DFT results

With r²SCAN, we obtain for Pt5Cu4Ga (P4/mmm) a C_abs/V of a small sphere in water (400–700 nm) of 17 μm²/μm³ and a C_abs/V of a small sphere in water (700–1350 nm) of 4.6 μm²/μm³.

With r²SCAN, we obtain for monoclinic Au6NbPd2 (C2/m) a computed band gap in the presence of spin-orbit coupling of 0.00 eV.

Calculations on orthorhombic AlHf3Ir2NiZn2 (Amm2) with r²SCAN yield a g(EF) of 0.53 per eV per atom.

With r²SCAN, we obtain for monoclinic C4ScTa5 (C2/m) a real part ε1 of the complex permittivity for 633 nm light of 4.1 and an imaginary part of the dielectric function at 633 nm of 20.

With r²SCAN, we obtain for TaNi2Rh (P4/mmm) a Fermi-level DOS including spin-orbit effects of 0.16 per eV per atom and a cohesive energy including spin-orbit coupling of 5.92 eV/atom.

Calculations on monoclinic FeKSSe (C2) with r2SCAN+rVV10 yield a number of electrons in occupied 3p states per S atom of 4.9 and a band center ε_3p − E_VBM of occupied S states of -2.72 eV.

With HSE, we obtain for tetragonal CsF7Rb2Si (P4/mbm) a computed Eg of 7.8 eV.

Calculations on monoclinic Cu2K2MgSe4 (C2/m) with r²SCAN yield a closest Cu–Se contact distance of 2.40 Å, a closest Mg–Se contact distance of 2.69 Å and a closest K–Se contact distance of 3.33 Å.

With r2SCAN+rVV10, we obtain for triclinic NaMg2(SO3)2(OH)·H2O (P-1) a computed minimum direct band gap of 5.41 eV.

Calculations on tetragonal BaGaSiZn2 (I4mm) with r²SCAN yield a number of electrons in occupied 5p states per Ba atom of 6.0, a band center ε_5p − EF of occupied Ba states of -13.25 eV, a number of electrons in occupied 3d states per Zn atom of 10, a band center ε_3d − EF of occupied Zn states of -7.38 eV, a number of electrons in occupied 4s states per Ga atom of 1.5 and a band center ε_4s − EF of occupied Ga states of -6.26 eV.

With r2SCAN+rVV10, we obtain for monoclinic CuScSe3Tl (P21/m) a closest Cu–Se contact distance of 2.41 Å, a closest Sc–Se contact distance of 2.68 Å and a closest Tl–Se contact distance of 3.18 Å.

Calculations on ZnGaAl (Amm2) with r²SCAN yield an EFG tensor eigenvalue Vzz for Zn of -1.67 ×10²¹ V/m², a (Vxx − Vyy)/Vzz at the Zn site of 0.30, a Zn NQCC (absolute value) of 4.93 MHz, a highest Zn NQR frequency of 1.45 MHz, an EFG tensor eigenvalue Vzz for Ga of -3.65 ×10²¹ V/m² and a (Vxx − Vyy)/Vzz at the Ga site of 0.31.

With r2SCAN+rVV10, we obtain for orthorhombic CdNa2Te2 (Ibam) a c-axis hole effective mass of 0.54 m_e, a hole mass along the b-axis of 0.66 m_e and an a-axis hole effective mass of 1.2 m_e.

Calculations on MgMn4S6 (P-1) with r²SCAN yield a g(EF) of 0.12 per eV per atom.

Calculations on Cs6SrBr8 (R-3) with HSE yield a computed minimum direct band gap of 5.42 eV, a computed band gap in the presence of spin-orbit coupling of 5.20 eV and a computed lowest direct bandgap including spin-orbit interaction of 5.24 eV.

Calculations on rhombohedral CrMoN4Rb2 (R3) with r²SCAN yield a conduction-band effective mass parallel to the ab plane of 0.71 m_e and an effective electron mass in the c direction of 0.58 m_e.

Calculations on triclinic La7O30Ta3W4 (P-1) with r²SCAN yield a B/G ratio of 2.07, a speed of longitudinal sound waves of 5.17 km/s, a vt of 2.80 km/s, an average sound speed v_avg of 3.12 km/s, a θD of 393 K and a κ_min of 1.1 W/m-K.

Calculations on Ac2ZnFeO6 (C2/m) with r2SCAN+U yield a g(EF) of 0.12 per eV per atom.

With r²SCAN, we obtain for La8Si5ON14 (P-1) an electron m* at 18° relative to the a axis of 3.2 m_e, a me* at 20° from b of 9.1 m_e and an electron effective mass at 8° from the normal to the ab plane of 28 m_e.

Calculations on TiMn4Ga (C2/m) with r²SCAN yield a closest Mn–Ga contact distance of 2.64 Å, a Mn–Mn nearest-neighbor distance of 2.64 Å and a closest Ti–Ga contact distance of 2.72 Å.

With r²SCAN, we obtain for tetragonal InNb4Rh5 (P4/mmm) an average Bader volume per Nb atom of 13.6 Å^3, an average Bader volume per Rh atom of 17.8 Å^3 and an average Bader volume per In atom of 15.0 Å^3.

Calculations on tetragonal HfMnO6Sn (P42nm) with r2SCAN+U yield a closest Mn–O contact distance of 1.91 Å, a closest Sn–O contact distance of 2.06 Å and a closest Hf–O contact distance of 2.07 Å.

Calculations on tetragonal strontium zirconium trioxide with GW (G0W0@r2SCAN) yield a computed Eg of 5.8 eV.

With r2SCAN+rVV10, we obtain for monoclinic AgNa3Np2Te6 (C2/m) an absolute local spin moment on Np including SOC of 3.11 μ_B.

Calculations on CsAg5F8 (C2/m) with r²SCAN yield a formation enthalpy of -1.5 eV/atom.

With r²SCAN, we obtain for hexagonal AgIn3Mg3Rh2 (P-62m) an average Bader volume per Mg atom of 6.1 Å^3, an average Bader volume per Rh atom of 24.2 Å^3, an average Bader volume per Ag atom of 28.7 Å^3 and an average Bader volume per In atom of 22.5 Å^3.

With r2SCAN+U, we obtain for monoclinic AgBaF6Ni (C2) an elastic tensor component C46 of -7.5 GPa.

Calculations on tetragonal CeCl2LaO2 (P4mm) with r2SCAN+U yield a spontaneous magnetization of 0.10 T.

With r²SCAN, we obtain for monoclinic Ag5Cu (C2/m) an EFG tensor eigenvalue Vzz for Cu of -0.39 ×10²¹ V/m², a (Vxx − Vyy)/Vzz at the Cu site of 0.36, a Cu NQCC (absolute value) of 2.10 MHz and a highest Cu NQR frequency of 1.07 MHz.

With r²SCAN, we obtain for cubic B6Mg4O12Se (I-43m) a number of electrons in occupied 2p states per B atom of 1.1, a band center ε_2p − E_VBM of occupied B states of -5.97 eV, a number of electrons in occupied 2p states per O atom of 5.1, a band center ε_2p − E_VBM of occupied O states of -3.33 eV, a number of electrons in occupied 4p states per Se atom of 5.4 and a band center ε_4p − E_VBM of occupied Se states of -0.31 eV.

Calculations on SrCa3Pd2 (C2/m) with r2SCAN+rVV10 yield an unscreened free-carrier plasma energy ħω_p of 2.87 eV, a lowest unscreened intraband plasma energy over electric-field directions of 2.72 eV, a lowest plasmon excitation energy of 8.52 eV, a −ε′/ε″ (633 nm) of 0.93, a solar absorptivity of the opaque material of 37 % and a T_vis of a 10 nm film of 55 %.

With r²SCAN, we obtain for cubic AsBa2CaO6 (Fm-3m) a C_abs/V of a small sphere in water (400–700 nm) of 0.99 μm²/μm³ and a C_abs/V of a small sphere in water (700–1350 nm) of 9.3 μm²/μm³.